Simulation summary

VNi<sub>3</sub>Si<sub>2</sub> (space group No. 187); r²SCAN; volume: 11 Å³/atom
Lu2SiSe (space group R-3m); GGA-PBEsol; elastic constant C13: 52.06 GPa; elastic constant C33: 128.6 GPa; elastic constant C44: 69.21 GPa; Poisson's ratio (Hill average): 0.246; longitudinal speed of sound in a polycrystal: 3.966 km/s; transverse speed of sound in a polycrystal: 2.301 km/s
PuGa (space group No. 139), +0.75% uniaxial deformation along [110]; GGA-PBEsol; lattice constant a: 6.212 Å; lattice constant c: 8.422 Å; density: 12.83 g/cm³; mean distance to the nearest neighbour: 2.843 Å; shortest distance from Ga to its first shell of neighbours: 2.636 Å; longest distance from Ga to its first shell of neighbours: 2.636 Å
HfSnMgN (space group No. 63); r2SCAN+rVV10; formation energy: -0.2 eV/atom
CsNaCd<sub>2</sub>Sb<sub>2</sub> (space group No. 164); PET-MAD-S 1.6 (machine-learned potential); volume: 33 Å³/atom
U<sub>2</sub>Fe<sub>3</sub>Si (space group No. 194); PBEsol+SOC; density of states within about 0.4 eV of the Fermi level: 1.563 states/eV per atom
MoRu<sub>6</sub> (space group No. 12); GGA-PBEsol; density of states within about 0.2 eV of the Fermi level: 1.063 states/eV per atom
NiSn<sub>4</sub> (space group No. 152); HSE; volume: 23 Å³/atom